Relaxed structures from a DFT study of interstitial H near the interface of HfSiO4 on Si(001)

They can include metastable forms and reference structures, such as a clean host or a free molecule. Learned potentials proposed many of the starting structures, and made any amorphous part.

A periodic cell (H4Hf19O88Si123), relaxed in r2SCAN:
234
Lattice="10.8885 0 0 0 10.8885 0 -1.2979 0.0441 32.6726" pbc="T T T"
O 1.226 3.95 0.043
O 9.268 1.447 0.117
O 3.614 6.829 0.054
Si 0.263 5.23 0.443
Si 4.844 5.781 0.411
Si 5.641 10.252 0.404
Si 8.119 2.51 0.615
Si 7.454 8.664 0.593
Si 10.37 0.365 0.672
Si 2.3 2.893 0.721
Si 2.564 7.933 0.701
Si 6.498 1.244 1.741
Si 9.344 4.192 1.716
Si 6.475 6.886 1.765
Si 3.86 9.543 1.823
Si 3.867 4.159 1.879
Si 9.21 9.584 1.859
Si 1.064 1.429 2.027
Si 1.123 6.736 2.042
Si 5.218 2.7 3.129
Si 7.912 5.508 3.07
Si 2.494 0.014 3.21
Si 10.583 8.191 3.202
Si 7.878 0.04 3.258
Si 10.604 2.863 3.273
Si 5.149 8.168 3.252
Si 2.532 5.442 3.363
Si 6.589 4.104 4.48
Si 9.217 6.837 4.549
Si 3.834 1.403 4.559
Si 9.249 1.441 4.582
Si 1.108 9.543 4.552
Si 6.524 9.548 4.6
Si 1.107 4.12 4.668
Si 3.85 6.844 4.674
Si 5.177 0.044 5.943
Si 10.642 0.054 5.901
Si 7.908 2.79 5.937
Si 5.246 5.45 5.925
Si 10.606 5.512 5.944
Si 7.891 8.19 5.949
Si 2.473 2.731 5.966
Si 2.455 8.216 5.969
Si 1.104 1.379 7.323
Si 6.551 1.414 7.286
Si 3.852 4.116 7.286
Si 9.271 4.137 7.318
Si 6.56 6.821 7.332
Si 1.085 6.858 7.308
Si 3.821 9.58 7.328
Si 9.28 9.576 7.267
Si 7.918 0.043 8.632
Si 2.476 5.489 8.631
Si 2.465 0.041 8.7
Si -0.251 2.767 8.674
Si 5.207 2.771 8.653
Si 7.927 5.483 8.704
Si -0.258 8.232 8.653
Si 5.186 8.201 8.68
Si 3.86 1.423 10.017
Si 9.252 1.399 10.02
Si 1.141 4.135 10.018
Si 6.546 4.116 10.05
Si 3.803 6.841 10.034
Si 9.289 6.878 10.031
Si 1.098 9.557 10.047
Si 6.577 9.575 10.025
Si -0.271 0.042 11.372
Si 5.215 0.062 11.375
Si 7.885 2.732 11.411
Si 2.536 2.799 11.38
Si -0.214 5.523 11.361
Si 5.179 5.493 11.391
Si 2.455 8.199 11.422
Si 7.931 8.221 11.411
Si 1.159 1.399 12.644
Si 9.288 4.15 12.651
Si 6.532 6.858 12.743
Si 3.862 9.587 12.72
Si 6.517 1.384 12.835
Si 3.874 4.144 12.819
Si 1.104 6.845 12.821
Si 9.281 9.593 12.791
Si -0.172 2.805 13.915
Si 2.487 0.058 14.045
Si 7.894 5.444 14.028
Si 5.209 8.267 14.123
Si 5.187 2.766 14.248
Si 2.516 5.512 14.182
Si -0.272 8.227 14.176
Si 7.886 10.896 14.187
Si 9.361 1.488 15.249
Si 1.107 4.097 15.41
Si 9.114 6.881 15.419
Si 3.708 1.409 15.549
Si 3.899 6.898 15.537
Si 1.202 9.584 15.471
Si 6.647 4.114 15.558
Si 6.557 9.522 15.656
Si -0.108 0.253 16.602
Si -0.438 5.396 16.557
Si 8.442 3.043 16.736
Si 5.661 5.901 16.707
Si 4.951 10.792 16.84
Si 2.039 2.504 16.895
Si 7.342 7.584 16.889
Si 2.814 8.521 16.884
O 9.426 4.285 17.21
O 0.872 1.378 17.354
O 3.949 9.622 17.541
O 0.341 6.315 17.648
H 9.977 10.419 17.619
O 5.502 0.752 18.121
O 8.333 2.131 18.055
H 5.274 5.553 18.1
O 2.402 3.039 18.372
O 2.26 8.147 18.387
O 7.597 7.597 18.52
Hf 0.596 7.22 19.344
O 2.726 0.458 19.615
Si 5.776 1.036 19.671
O 9.848 8.619 19.776
O -0.318 0.461 19.855
Hf 8.975 1.898 19.915
Hf 1.585 2.047 19.947
O 9.81 5.973 20.011
Hf 3.166 9.506 19.95
O 7.313 0.834 20.08
O 5.194 2.464 20.143
O -0.126 3.296 20.151
O 4.3 5.061 20.316
O 8.344 3.743 20.415
O 1.852 6.165 20.36
Hf 8.22 7.363 20.382
O 1.216 9.113 20.361
Si -0.235 9.855 20.52
O 5.216 10.581 20.546
Si 9.746 4.472 20.712
O 3.991 7.752 20.781
Si 4.299 3.562 20.953
Si 3.357 6.234 20.96
O 2.784 3.081 21.085
O 7.462 9.077 21.339
O 7.039 6.245 21.623
Si 6.326 10.206 21.754
O 1.311 1.029 22.002
O 9.274 1.618 22.053
O 3.074 9.808 22.101
O -0.636 9.902 22.079
O 9.938 4.792 22.297
O 9.233 7.409 22.389
O 4.95 3.791 22.464
O 6.854 0.597 22.579
O 3.327 6.179 22.565
Si 2.597 0.332 22.776
O 5.586 9.223 22.82
O 3.812 1.329 22.98
Si 7.991 1.665 23.085
Si 9.595 6.066 23.244
Hf 3.884 8.01 23.183
Hf -0.221 0.389 23.334
O 7.396 3.135 23.312
Hf 6.511 4.998 23.273
Hf 7.26 7.932 23.261
O 5.612 6.872 23.784
O 1.908 7.964 23.961
O 8.162 5.939 24.052
Hf 4.513 2.705 24.198
O 1.802 10.911 24.172
O 8.834 0.964 24.321
O -0.077 6.155 24.273
O 7.753 9.107 24.692
O 5.759 1.402 24.94
Si 1.251 6.798 24.902
O -0.295 9.992 24.958
O 5.606 4.377 25.14
O 3.863 9.016 25.099
O 2.374 5.673 25.236
O 2.951 3.117 25.334
Hf 1.706 9.412 25.733
Hf 8.814 10.299 25.796
Si 2.476 4.391 26.214
O 0.926 7.668 26.226
Si 5.886 1.097 26.502
Si 4.487 9.21 26.587
O 4.984 10.716 26.839
O 7.392 0.649 26.922
O 9.79 1.151 26.937
O 1.022 4.271 26.946
O 5.639 8.157 27.029
Hf 5.68 4.399 27.189
O 1.145 10.576 27.243
O 5.558 2.466 27.268
O 3.557 4.604 27.436
O 8.952 9.162 27.404
O 3.15 9.103 27.489
O 7.598 4.684 27.713
Si 0.165 0.756 27.813
O 1.11 1.993 28.361
O 5.165 6.132 28.611
Si 5.774 7.641 28.587
Hf 8.363 1.08 28.674
Hf 0.571 4.069 28.789
O 9.539 3.188 28.877
Si 8.444 8.876 28.902
O 3.543 0.824 28.988
Si 8.622 4.585 28.965
O -0.947 5.595 29.043
O 7.357 7.662 28.976
O -0.63 0.311 29.189
Si 2.316 1.671 29.516
O 5.232 3.796 29.525
O 7.806 10.249 29.467
O 1.598 5.691 29.64
O 4.883 8.557 29.553
Hf 3.325 9.767 29.628
Hf 3.661 5.034 29.677
O 7.141 2.065 29.779
O -1.111 8.5 29.814
O 2.403 3.279 29.857
O 1.598 8.745 29.895
O 7.7 4.549 30.308
Si 6.527 3.399 30.418
Hf 0.164 7.007 30.377
O 1.597 0.625 30.542
Hf 0.186 10.085 30.715
O 3.857 10.261 31.526
O 3.978 5.385 31.563
O -0.959 6.1 31.708
H 6.588 8.303 31.9
O 6.107 3.199 31.957
O 0.405 8.419 32.038
O -1.016 10.802 32.036
H 1.694 2.227 32.296

A periodic cell (H9Hf38O176Si246, charge +1), relaxed in HSE06:
469
Lattice="10.8885 10.8885 0 -10.8885 10.8885 0 -1.2979 0.0441 32.6726" pbc="T T T"
O 1.194 3.94 0.094
O 3.6 6.82 0.088
O 1.195 14.828 0.098
O 3.595 17.713 0.094
O -1.638 12.32 0.16
O 9.249 12.324 0.161
Si 4.827 5.773 0.446
Si 4.823 16.666 0.449
Si 0.245 5.227 0.477
Si -5.256 10.255 0.483
Si 5.629 10.253 0.462
Si 0.245 16.114 0.481
Si 7.428 8.665 0.643
Si -2.78 13.391 0.636
Si 8.108 13.396 0.639
Si 2.555 7.928 0.729
Si -3.458 8.666 0.652
Si -0.536 11.238 0.705
Si 10.351 11.246 0.716
Si 2.55 18.816 0.744
Si 2.274 2.888 0.76
Si 2.277 13.779 0.764
Si -1.564 4.189 1.74
Si -1.565 15.074 1.74
Si -4.44 6.881 1.802
Si 6.45 6.88 1.8
Si -4.396 12.137 1.781
Si 6.489 12.136 1.771
Si 3.845 4.153 1.907
Si -7.044 9.53 1.872
Si 3.847 9.53 1.861
Si -1.699 9.582 1.902
Si 9.186 9.582 1.898
Si 3.845 15.045 1.912
Si 1.041 1.423 2.065
Si 1.108 6.733 2.067
Si 1.043 12.305 2.057
Si 1.105 17.617 2.077
Si -3 5.5 3.096
Si -2.999 16.388 3.097
Si -0.325 8.183 3.231
Si -8.417 10.892 3.243
Si 2.474 10.89 3.237
Si -5.691 13.582 3.16
Si 5.197 13.581 3.156
Si -0.329 19.073 3.232
Si -0.309 2.861 3.3
Si -5.76 8.155 3.294
Si 5.129 8.157 3.288
Si -3.027 10.927 3.295
Si 7.857 10.928 3.29
Si -0.309 13.743 3.296
Si 2.512 5.435 3.389
Si 2.512 16.322 3.396
Si -4.322 14.984 4.5
Si 6.568 14.983 4.497
Si -1.694 6.828 4.567
Si -4.384 9.541 4.625
Si 1.086 9.533 4.573
Si 6.504 9.542 4.622
Si -7.076 12.283 4.581
Si -1.66 12.326 4.611
Si 3.813 12.282 4.577
Si 9.226 12.327 4.606
Si -1.695 17.717 4.569
Si 1.083 20.423 4.575
Si 1.085 4.115 4.688
Si 3.826 6.835 4.701
Si 1.084 14.998 4.688
Si 3.826 17.723 4.706
Si -0.271 0.045 5.918
Si -5.663 5.435 5.943
Si -0.268 10.93 5.919
Si -5.665 16.326 5.944
Si 2.45 2.721 5.982
Si -3.007 2.785 5.955
Si -0.308 5.503 5.961
Si -3.018 8.178 5.967
Si 2.428 8.208 5.988
Si 7.87 8.181 5.967
Si -5.738 10.923 5.963
Si 5.152 10.924 5.961
Si 2.452 13.608 5.982
Si -3.008 13.671 5.959
Si -0.307 16.391 5.961
Si 2.427 19.098 5.989
Si -1.644 4.128 7.329
Si -4.351 6.808 7.342
Si 1.056 6.85 7.318
Si -7.096 9.573 7.34
Si -1.63 9.562 7.277
Si 3.794 9.573 7.337
Si 9.257 9.567 7.277
Si -9.809 12.257 7.332
Si -4.367 12.293 7.299
Si 1.082 12.255 7.331
Si 6.525 12.295 7.295
Si -7.062 14.994 7.296
Si -1.643 15.018 7.33
Si 3.831 14.992 7.295
Si -4.353 17.7 7.341
Si 1.058 17.739 7.319
Si 2.446 5.479 8.632
Si -2.999 10.915 8.633
Si 7.894 10.925 8.634
Si 2.454 16.37 8.631
Si -0.281 2.753 8.678
Si -2.99 5.469 8.715
Si -5.729 8.188 8.681
Si -0.287 8.216 8.665
Si 5.159 8.192 8.682
Si -8.452 10.919 8.712
Si 2.439 10.918 8.711
Si -5.713 13.648 8.665
Si -0.276 13.642 8.675
Si 5.181 13.648 8.663
Si -2.989 16.362 8.713
Si -0.283 19.111 8.662
Si -1.661 1.385 10.023
Si 1.107 4.126 10.008
Si -7.108 6.831 10.034
Si 3.774 6.831 10.027
Si -1.629 6.861 10.037
Si 1.073 9.54 10.047
Si -4.34 9.557 10.018
Si 6.546 9.571 10.012
Si -7.062 12.302 10.023
Si -1.664 12.272 10.009
Si 3.833 12.3 10.018
Si 1.118 15.014 10.002
Si -1.628 17.76 10.03
Si -4.368 4.102 10.056
Si -9.817 9.544 10.054
Si -4.372 14.996 10.051
Si -0.233 16.401 11.341
Si -3.03 2.714 11.413
Si -5.736 5.482 11.393
Si -0.25 5.498 11.36
Si -8.453 8.188 11.423
Si -2.998 8.197 11.408
Si 2.426 8.179 11.419
Si -11.19 10.913 11.378
Si -5.7 10.933 11.363
Si -0.308 10.909 11.36
Si 5.189 10.939 11.37
Si -3.029 13.604 11.398
Si -8.396 13.682 11.371
Si 2.509 13.687 11.367
Si -5.744 16.374 11.387
Si -2.99 19.111 11.395
Si -9.769 12.286 12.635
Si 1.122 12.281 12.602
Si -1.625 15.031 12.616
Si -1.635 4.13 12.655
Si -7.045 9.578 12.712
Si 3.836 9.57 12.7
Si -4.396 17.762 12.715
Si -4.384 6.837 12.751
Si 1.073 6.817 12.806
Si -1.645 9.565 12.775
Si -4.396 12.255 12.813
Si 6.491 12.255 12.83
Si -7.062 15.026 12.802
Si 3.845 15.022 12.811
Si 1.083 17.711 12.805
Si -1.649 20.464 12.789
Si -0.23 2.77 13.923
Si -0.196 13.688 13.878
Si -3.029 5.412 14.038
Si 2.448 10.943 13.988
Si -8.41 10.963 14.013
Si -3.008 16.355 13.964
Si -5.709 8.252 14.122
Si 5.173 8.261 14.122
Si -0.298 19.087 14.148
Si 2.468 5.487 14.185
Si -0.323 8.181 14.15
Si -3.041 10.865 14.169
Si 7.847 10.874 14.195
Si -5.743 13.637 14.202
Si 5.164 13.647 14.23
Si 2.496 16.392 14.18
Si -1.548 12.35 15.196
Si -1.582 1.454 15.275
Si 1.064 4.052 15.4
Si -1.797 6.836 15.429
Si -9.716 9.59 15.379
Si 1.151 9.573 15.375
Si -4.304 15.048 15.443
Si 1.086 14.956 15.385
Si -1.791 17.736 15.404
Si -7.018 6.895 15.542
Si 3.856 6.889 15.519
Si -7.194 12.306 15.541
Si 3.679 12.277 15.487
Si -4.272 4.079 15.568
Si -4.348 9.49 15.658
Si 6.526 9.497 15.669
Si -0.124 11.117 16.549
Si -0.466 16.227 16.543
Si -0.498 5.303 16.567
Si -11.015 11.098 16.571
Si -2.511 13.984 16.55
Si -5.254 5.885 16.699
Si -5.259 16.79 16.678
Si -2.523 2.963 16.8
Si 2.73 8.532 16.811
Si -8.124 8.573 16.81
Si -5.952 10.791 16.824
Si 4.895 10.787 16.815
Si 2.023 13.347 16.849
Si -3.554 7.551 16.9
Si -8.885 13.363 16.893
Si -3.551 18.442 16.874
O -1.522 4.203 17.222
O -1.474 15.071 17.2
O -10.01 12.198 17.305
O 0.887 12.198 17.319
O 3.834 9.648 17.524
O -6.988 9.653 17.495
H -0.935 10.41 17.574
O 0.308 17.119 17.643
H -0.885 21.238 17.603
O 0.294 6.179 17.681
H -3.527 12.436 17.85
O -2.808 13.079 17.957
H -5.623 16.357 18.05
O -2.668 2.062 18.119
H -5.643 5.523 18.083
O -5.332 11.626 18.119
O 5.364 11.691 18.104
O 2.074 8.189 18.269
O -8.808 8.29 18.27
O 2.387 13.868 18.34
O -8.557 13.898 18.371
O -3.263 7.567 18.521
O -3.252 18.411 18.488
Hf 0.569 7.156 19.307
Hf 0.619 18.102 19.29
O -8.087 11.378 19.614
O 3.175 11.546 19.628
Si 4.818 11.881 19.606
Si -5.161 11.912 19.707
O -0.999 8.573 19.793
O -0.351 11.348 19.814
O -1.003 19.463 19.762
Hf 3.212 9.4 19.867
Hf -7.766 9.494 19.903
O -11.209 11.308 19.87
Hf -2.036 1.734 19.979
O -1.115 5.893 20.032
O -3.573 11.808 19.986
Hf -1.89 12.783 19.996
Hf -9.327 12.904 19.971
Hf 1.622 13.01 19.982
O -1.001 16.836 20.017
O 4.133 7.706 20.074
O -6.715 7.77 20.149
O -0.163 3.22 20.167
O -5.731 13.33 20.186
O 5.114 13.333 20.221
O -0.069 14.165 20.16
O -6.565 15.903 20.247
O 1.995 17.104 20.2
O 1.932 6.247 20.317
O 1.269 9.244 20.289
O 7.489 11.3 20.325
O 4.404 15.952 20.255
Hf -2.671 7.301 20.395
O -9.663 9.092 20.416
O -2.465 14.643 20.36
Hf -2.638 18.204 20.356
O -2.593 3.637 20.487
Si -0.223 9.851 20.488
O 5.201 10.521 20.467
Si -0.241 20.706 20.538
O -5.622 10.565 20.573
Si -1.187 4.371 20.728
Si 3.504 6.339 20.725
Si -1.073 15.367 20.72
Si 3.536 17.272 20.692
Si -6.626 14.454 20.973
Si 4.302 14.527 20.999
O -8.139 13.979 21.098
O 2.754 14.091 21.087
O 7.593 8.988 21.275
O -3.409 9.041 21.351
Si 6.622 10.364 21.447
O -3.834 17.121 21.65
O -3.847 6.241 21.681
Si -4.542 10.151 21.776
O 1.382 11.839 21.878
O 3.156 9.748 22.034
O -0.618 9.913 22.044
O -9.534 11.832 21.997
O -1.626 12.518 22.01
O -1.566 1.629 22.136
O -7.736 9.722 22.113
O -0.646 20.769 22.095
O -0.954 4.743 22.304
O 3.62 6.563 22.301
O -0.884 15.633 22.303
O 3.518 17.378 22.296
O -1.629 7.378 22.373
O -1.603 18.235 22.375
O -3.984 11.451 22.539
O -5.981 14.723 22.481
O 4.93 14.738 22.508
O 5.727 9.231 22.601
Si 2.658 11.166 22.7
O 6.903 11.435 22.681
Si -8.249 11.145 22.775
O -5.266 9.187 22.859
O 3.813 12.228 22.921
O -7.059 12.172 22.997
Si -2.897 12.547 23.085
Si 8.021 12.521 23.147
Si -1.24 6.04 23.225
Hf -3.553 18.887 23.197
Hf -3.567 7.888 23.29
Hf 4.123 8.179 23.321
Hf -0.169 11.245 23.327
Hf -11.084 11.25 23.346
O -3.524 14.001 23.277
Hf -4.368 15.929 23.304
Si -1.253 16.912 23.251
O -3.533 3.079 23.406
Hf -4.341 4.967 23.353
Hf -6.929 8.057 23.375
O -5.213 6.86 23.902
O 5.724 6.954 23.884
O 2.083 7.972 24.035
O -2.672 16.749 24.048
O 1.966 18.82 24.034
O -2.658 5.924 24.069
O 1.834 10.87 24.08
O 0.025 6.195 24.183
O -9.051 10.838 24.165
Hf 4.54 13.544 24.22
Hf -6.357 13.579 24.194
O -1.995 11.855 24.279
O -0.033 17.02 24.277
O 8.893 11.851 24.38
O -3.063 9.119 24.669
O 7.828 9.103 24.684
Si 1.33 6.806 24.89
O -0.253 10.01 24.938
O -5.106 12.279 24.947
Si 1.275 17.657 24.945
O 5.624 12.169 25.045
O -0.262 20.873 24.996
O -5.277 15.265 25.143
O -5.271 4.332 25.172
O 2.41 5.642 25.222
O -7.023 9.056 25.223
O 3.97 9.195 25.171
O 2.412 16.529 25.226
O -7.903 13.992 25.344
O 2.98 13.986 25.337
Hf 1.757 9.41 25.74
Hf -9.202 9.401 25.78
Hf -2.037 10.298 25.811
Hf 8.834 10.293 25.826
Si 2.506 4.374 26.224
O 0.947 7.671 26.2
Si 2.508 15.256 26.225
O 0.947 18.519 26.267
Si -4.972 11.996 26.512
Si 5.886 11.965 26.603
Si 4.512 9.249 26.703
Si -6.407 9.265 26.712
O -5.913 10.774 26.903
O -3.471 11.516 26.913
O 7.421 11.551 26.933
O -1.087 12.041 26.942
O 1.055 15.149 26.948
O -1.083 1.148 26.984
O 1.059 4.259 26.958
O 5.622 8.136 27.078
O -5.244 8.218 27.113
O 5.049 10.703 27.108
Hf -5.19 4.401 27.241
O 1.177 10.645 27.178
Hf -5.19 15.305 27.204
O -9.74 10.581 27.273
O -5.255 13.375 27.268
O 5.607 13.363 27.321
O -1.921 9.144 27.401
O -7.305 15.49 27.443
O 3.578 15.481 27.448
O -1.933 20.046 27.441
O 3.127 9.099 27.508
O -7.738 9.129 27.597
O -3.273 4.701 27.748
O -3.277 15.601 27.733
Si 0.185 11.659 27.814
Si -10.712 11.643 27.86
O -9.767 12.877 28.404
O 1.103 12.894 28.401
O -5.733 6.151 28.637
Si 5.774 7.633 28.638
Si -5.114 7.657 28.654
Hf -2.506 11.97 28.677
Hf 8.381 11.974 28.7
O -5.718 17.013 28.657
Hf 0.586 4.072 28.801
Hf 0.575 14.975 28.792
O -1.334 3.193 28.896
Si -2.426 8.87 28.907
O -1.343 14.082 28.872
Si -2.441 19.77 28.938
Si -2.25 4.584 28.996
O -3.525 7.67 29.011
Si -2.26 15.473 28.982
O -3.536 18.565 29.023
O -0.93 5.589 29.073
O -7.341 11.711 29.072
O 3.507 11.725 29.066
O -0.94 16.478 29.073
O -11.509 11.199 29.23
O -0.609 11.177 29.174
O -3.054 10.249 29.457
O 7.818 10.258 29.493
O -5.644 14.677 29.542
O 5.251 14.714 29.549
O 4.869 8.55 29.587
O -6.001 8.554 29.637
Si -8.575 12.556 29.572
Si 2.282 12.575 29.58
Hf 3.671 5.02 29.718
O 1.606 5.69 29.661
Hf -7.562 9.771 29.726
Hf 3.335 9.781 29.699
Hf 3.658 15.93 29.717
O 1.599 16.59 29.654
O -1.097 8.492 29.822
O -3.729 12.945 29.785
O 7.153 12.965 29.794
O 1.601 8.783 29.929
O -8.487 14.169 29.888
O 2.388 14.186 29.887
O -1.11 19.388 29.852
O -9.296 8.753 29.965
O -3.17 4.547 30.337
O -3.179 15.421 30.323
Si -4.348 3.403 30.441
Hf 0.167 7.001 30.414
Si -4.35 14.271 30.43
Hf 0.163 17.898 30.424
O -9.3 11.514 30.592
O 1.553 11.551 30.61
Hf 0.171 10.091 30.747
Hf -10.715 10.085 30.768
O 3.965 5.373 31.601
O -7.039 10.27 31.608
O 3.844 10.266 31.583
O 3.956 16.271 31.6
O -0.95 6.095 31.742
O -0.955 16.979 31.746
H 6.557 8.31 31.948
H -4.331 8.317 31.955
O -4.773 14.066 31.965
O 6.112 14.083 31.973
O 0.408 8.418 32.06
O -11.919 10.796 32.086
O -1.049 10.783 32.063
O 0.389 19.305 32.086
H -9.229 13.116 32.328
H 1.673 13.125 32.335
